Simulation summary

Hg2ZnSe3 (C2) | HSE06@PBE | calculated band gap E_g: 1.67 eV
hexagonal Mo₃S₈W (P6̄m2), ε_[112̄0] = -1.5%, uniaxial | PET-OMat-S+D3(BJ) (machine-learned potential) | mean atomic volume: 17.3 Å³/atom